Calculated properties

[PBE0-D3(BJ) on r2SCAN+rVV10 geometries] low-density non-crystalline SiO₂, one NH3 molecule (remark: not checked against measurements; the glass is a bond-switching model; in some cells the top is approximate, as no saddle converged, or what the saddle joins is unconfirmed, or a lower path may be missing, or one of the path's saddles is unconfirmed, so the barrier may be too low): barrier to permeation (highest point of the easiest path through the glass, relative to the free gas, median over 5 cells) = -0.16 eV, barrier to diffusion (highest point of the easiest path through the glass, relative to the lowest site, median over 5 cells) = 0.67 eV
[r2SCAN on r2SCAN+rVV10 geometries] porous organosilicate glass (SiCOH) with two methyl groups to three Si (modelled as Si27C18O45H54), one HCl molecule, at one cell's bottleneck, centred 3.03 Å from the nearest atom of the undisturbed glass, closest contact H to H 2.36 Å (remark: not checked against measurements; the glass is a bond-switching model; the gas only turns or shifts at the saddle; the top is approximate, as no saddle converged): barrier to permeation (highest point of the easiest path through the glass, relative to the free gas) = -0.09 eV, barrier to diffusion (highest point of the easiest path through the glass, relative to the lowest site) = 0.17 eV